DFT results

Calculations on the reactant complex of the gas-phase ligand exchange VOCl3 + AlH(CH3)2 → VH(O)Cl2 + Al(CH3)2Cl (singlet) with ωB97X-D3(BJ) yield a Al-Cl distance (bond that the reaction forms) of 3.57 Å and a Al-Cl Mayer bond order (bond that the reaction forms) of 0.00.
Calculations on the exchange reaction AlF3(g) + SnCl4(g) → AlClF2(g) + SnCl3F(g) with ωB97X-D3(BJ) yield a Al-Cl distance (new bond in the first product) of 2.06 Å, a Al-Cl Mayer bond order (new bond in the first product) of 1.27, a Hirshfeld charge on the Al in the first product of 0.75 e, a Sn-F distance (new bond in the second product) of 1.89 Å, a Sn-F Mayer bond order (new bond in the second product) of 0.87 and a Hirshfeld charge on the Sn in the second product of 0.65 e.
With ωB97X-D3(BJ), we obtain for the transition state for conversion of AlCl3 and PH3 into Al(PH2)Cl2 and HCl by homogeneous vapor-phase protonolysis (reaction path with spin multiplicity 1) a Al-Cl distance (breaking bond) of 2.39 Å, a Al-Cl Mayer bond order (breaking bond) of 0.57, a H-P distance (breaking bond) of 1.88 Å, a H-P Mayer bond order (breaking bond) of 0.33, a Al-P distance (forming bond) of 2.34 Å and a Al-P Mayer bond order (forming bond) of 0.89.